Computed values

| formula | symmetry | method | remark | ΔHf [eV per atom] |
|---|---|---|---|---|
| HAlSeO5 | C2/c, #15 | DFT-HSE06 | - | -1.52 |
| ZrNb2Ti3Ge2Si | Amm2, #38 | DFT-r2SCAN | - | -0.74 |
| Ba2HgSb2 | Cmc21, #36 | vdW-DF-cx | doubtful: it includes the strain energy of another functional's geometry | -0.97 |
| Ti8Al2C3N3 | P3m1, #156 | DFT-PBEsol | - | -1.25 |